MoMnCo6 (P-6m2); PBEsol+DMFT; max. long-lived d moment (PM state) 2.283 μ_B; largest unscreened (instantaneous) d-shell local moment 2.934 μ_B; mass enhancement m*/m 2.412
Cr$_{4}$CoNiB$_{4}$ (Pmmm, orthorhombic); PBEsol+DMFT; max. long-lived d moment (PM state) 0.225 μ_B; largest unscreened (instantaneous) d-shell local moment 1.937 μ_B; mass enhancement m*/m 1.306
Pd$_{3}$Se$_{4}$ (C2/m, monoclinic); PBEsol+DMFT; max. long-lived d moment (PM state) 0.046 μ_B; largest unscreened (instantaneous) d-shell local moment 0.934 μ_B; mass enhancement m*/m 1.057
ordered Mn$_{3}$Si$_{0.5}$Ge$_{0.5}$C (I-42m, tetragonal), +3% biaxial strain parallel to (001); PBEsol+DMFT; max. long-lived d moment (PM state) 2.281 μ_B; largest unscreened (instantaneous) d-shell local moment 2.856 μ_B
NiSi$_{2}$P$_{3}$ (Cm, monoclinic), Imm2 atomic arrangement; PBEsol+DMFT; max. long-lived d moment (PM state) 0.083 μ_B; largest unscreened (instantaneous) d-shell local moment 0.983 μ_B; mass enhancement m*/m 1.256
Zr10CrW (P-1), -0.8% biaxial strain in the (001) plane; PBEsol+DMFT; max. long-lived d moment (PM state) 0.800 μ_B; largest unscreened (instantaneous) d-shell local moment 2.131 μ_B; mass enhancement m*/m 1.098
VSn$_{2}$TaTe$_{7}$Se (Pm, monoclinic), P = 8 GPa; PBEsol+DMFT; max. long-lived d moment (PM state) 0.966 μ_B; largest unscreened (instantaneous) d-shell local moment 2.122 μ_B; mass enhancement m*/m 1.439
CaAu$_{3}$Ni$_{2}$ (P6/mmm, hexagonal); PBEsol+DMFT; max. long-lived d moment (PM state) 0.332 μ_B; largest unscreened (instantaneous) d-shell local moment 0.977 μ_B; mass enhancement m*/m 2.118
niobium monoxide (Pm-3m, cubic); PBEsol+DMFT; max. long-lived d moment (PM state) 0.111 μ_B; largest unscreened (instantaneous) d-shell local moment 1.583 μ_B; mass enhancement m*/m 1.127
FeCoSi (P6$_{3}$/mmc, hexagonal); PBEsol+DMFT; max. long-lived d moment (PM state) 1.558 μ_B; largest unscreened (instantaneous) d-shell local moment 2.176 μ_B; mass enhancement m*/m 3.083
TiWS$_{2}$Se$_{2}$ (P-3m1, trigonal), -0.5% biaxial strain parallel to (0001); PBEsol+DMFT; max. long-lived d moment (PM state) 0.090 μ_B; largest unscreened (instantaneous) d-shell local moment 1.487 μ_B; mass enhancement m*/m 1.087
Fe3Ni2 (R-3m); PBEsol+DMFT; max. long-lived d moment (PM state) 1.788 μ_B; largest unscreened (instantaneous) d-shell local moment 2.383 μ_B; mass enhancement m*/m 3.694
Mo3GaC2 (P63/mmc), on the lattice of Cr3GaC2; PBEsol+DMFT; max. long-lived d moment (PM state) 0.093 μ_B; largest unscreened (instantaneous) d-shell local moment 1.730 μ_B; mass enhancement m*/m 1.088
Zr2PdLi3Al2 (P3m1); PBEsol+DMFT; max. long-lived d moment (PM state) 0.000 μ_B; largest unscreened (instantaneous) d-shell local moment 0.776 μ_B; mass enhancement m*/m 1.001
Y$_{2}$Mn$_{2}$Ga$_{2}$Si (C2/m, monoclinic); PBEsol+DMFT; max. long-lived d moment (PM state) 0.742 μ_B; largest unscreened (instantaneous) d-shell local moment 2.218 μ_B; mass enhancement m*/m 1.559
HfZr$_{2}$NbS$_{8}$ (C222, orthorhombic); PBEsol+DMFT; max. long-lived d moment (PM state) 0.298 μ_B; largest unscreened (instantaneous) d-shell local moment 1.681 μ_B; mass enhancement m*/m 1.116